First-principles data

| Compound | System | Method | Remark | Highest harmonic normal-mode frequency of the gas species with the glass network fixed [cm^-1] | 2nd highest harmonic frequency from the guest-only partial Hessian [cm^-1] | 3rd highest guest harmonic frequency in the frozen-host approximation [cm^-1] | 4th highest harmonic normal-mode frequency of the gas species with the glass network fixed [cm^-1] | 5th highest harmonic normal-mode frequency of the gas species with the glass network fixed [cm^-1] |
|---|---|---|---|---|---|---|---|---|
| SiO2 in a low-density amorphous state | one HCl molecule, transition state at a single cell's bottleneck: centre to nearest atom of the empty glass 2.79 Å, ring composition 8 Si and 8 O, shortest guest–glass separation H···O 1.77 Å | r2SCAN+rVV10 | the glass is a bond-switching model; the top is approximate, as no saddle converged | 2710 | 500 | 380 | 180 | 90 |